[revPBE+D3(BJ)] Bi2SSeTe in P21/m (remark: doubtful: it includes the strain energy of another functional's geometry): relative energy taking the R3m atomic ordering with 100% unlike-species pairs as zero = 6.517 meV per atom